Calculations on a C atom (bonded to 3 H and C) of intact adsorbed EtOH on Ru(0001) slab with an ordered (2×2) overlayer of O adatoms in threefold hcp positions (¼ monolayer) (coverage 0.99 per nm²) with r²SCAN ΔSCF on r²SCAN+rVV10 geometries (remark: not checked against measurements) yield an initial-state part of the C 1s shift (relative to C bonded to 3 H and C in gaseous EtOH, after adding the adsorbate-free surface's work function) of 1.34 eV.
Calculations on a C atom (bonded to H, 2 C and Zr; one of 5 alike) of intact adsorbed ZrCp(NMe2)3 on Mo(110)-(2×1)-O (θ = 1/2, 3-fold hollow sites) (coverage 0.89 per nm²) with r²SCAN ΔSCF on r²SCAN+rVV10 geometries (remark: not checked against measurements; at best metastable, as a reacted form is lower) yield an initial-state part of the C 1s shift (relative to C bonded to H, 2 C and Zr in gaseous ZrCp(NMe2)3, after adding the adsorbate-free surface's work function) of 1.64 eV.
With r²SCAN ΔSCF, we obtain for the carbon–vacancy complex (C_O–Vac_O) in alpha-Al2O3 in R-3c (charge +2, atom: C with 1 O at 1.75 Å and 3 Al at 1.96 to 2.13 Å, part of the defect) (remark: such values missed their lab check) an initial-state part of the C 1s shift (relative to C on Al's site at charge +1) of -6.37 eV.